Calculated properties

According to r²SCAN, Cu2NiAu3Ag3In6 (R3, rhombohedral) (remark: doubtful) has a density of states within about 0.4 eV of the Fermi level of 0.317 states/eV per atom.
According to HISS, a neutral Mg vacancy in Mg2LaNi9 (R-3m) (36-atom cell) (remark: doubtful: the cells may be in different spin or electronic states, so their differences needn't come from the stated change) has a density of states within about 0.4 eV of the Fermi level of 0.225 states/eV per atom, a spin polarisation near the Fermi level of 5.23 %, a net spin moment of the cell of 12.99 μB and a largest spin moment on one atom of 0.899 μB.
According to HISS, a neutral Al vacancy in Pd8InAl2 (P-1, triclinic) (supercell of 33 atoms) has a density of states within about 0.4 eV of the Fermi level of 0.257 states/eV per atom.
At the r²SCAN level, a neutral Sb-on-As antisite defect (site 1 of 4) in InGa6As4Sb3 (P1, triclinic) (relative to the pure elements, supercell of 28 atoms) shows a defect formation energy of 0.43 eV.
According to HSE, a neutral Ag-on-As antisite (site 1 of 2) in Ba8AgAs5 (I-4) (28-atom cell, from the pure elements) (remark: doubtful: it includes the strain energy of another functional's geometry) has a defect formation energy of 3.34 eV.
According to HSE, the (001) facet of TaPt2 (I4/mmm, tetragonal) (thickness t = 16.8 Å) has a work function of 5.51 eV.
At the GGA-PBEsol level, substitutional Cs on the Ba site in BaMgLaRuO6 (I-4, tetragonal) (substitution level 1/4) (remark: not the ground state) shows a substitution energy of 4.65 eV.
At the Stillinger-Weber (force field) level, Cd4ZnSe4S (P1) shows a shear modulus (Hill average) of 32.70 GPa, a Young's modulus (Hill average) of 82.60 GPa, a highest zone-centre vibration of the computed cell of 401.9 cm⁻¹, an energy of mixing from Cd4ZnS5 and Cd4ZnSe5 in the I-4 structure of 1.904 meV/atom, a Poisson's ratio (Hill average) of 0.263 and a longitudinal speed of sound in a polycrystal of 4.299 km/s.
At the r2SCAN+SOC level, Co2AgCu2Al5 (Cm, monoclinic) (remark: doubtful: the average over energy may be far from the value at the Fermi level itself, and can even change the other way) shows a density of states within about 0.4 eV of the Fermi level of 0.366 states/eV per atom.
According to HSE, a neutral Sc vacancy (site 2 of 4) in YScN2 (Pmm2, orthorhombic) (relative to the pure elements, supercell of 32 atoms) (remark: doubtful: it includes the strain energy of another functional's geometry) has a defect formation energy of 10.68 eV.
According to r²SCAN, Zr4CO (P2/m, monoclinic) has a bulk modulus of 146 GPa.
At the r²SCAN level, a neutral Ti-on-Cu antisite defect in Ti2Ir2NiCuGa2 (P-4m2, tetragonal) (supercell of 32 atoms) shows a mean outward shift of the defect site's first shell of neighbours of 0.042 Å and a largest shift of a host atom of 0.051 Å.